First-principles data

Crystal & Space group & Case & Functional & Result \\
\hline
FeCo5 & P4/mmm & - & PET-OMat-S (machine-learned potential) & volume 11.0 Å3/atom \\
Sc3RuRh2Ga3 & P-62m & neutral Ga vacancy, 27-atom cell & HSE03 & density of electronic states g(E) within roughly 0.4 eV on either side of the Fermi level 0.580 states/eV per atom \\
Sb2SeTe2 & P21/m & 2D sheet, 2-layer stack & HSE12s & ionization energy 5.17 eV \\
Ni2AgSi & P4/mmm & (110)-oriented surface, film 7.7 angstroms in thickness & GGA-PBEsol & density of electronic states g(E) within roughly 0.2 eV on either side of the Fermi level 0.498 states/eV per atom \\
Y6PtZn5 & Cmmm & (010)-oriented surface, film 22.3 angstroms in thickness & r²SCAN & density of electronic states g(E) within roughly 0.2 eV on either side of the Fermi level 0.693 states/eV per atom \\
Cs2BaI4 & C2/m & (010) surface, 10.2 Å film & HISS & calculated direct band gap 4.720 eV \\
Y2VIr3 & R-3m & neutral Vac_Y, periodic cell with 24 atoms & r2SCAN+SOC & density of electronic states g(E) within roughly 0.4 eV on either side of the Fermi level 0.641 states/eV per atom \\
Ba2HgSbBi & Cmc21 & Ge_Sb, on 1 of 6 sublattice sites & GGA-PBEsol & calculated E_LUMO − E_HOMO 0.000 eV \\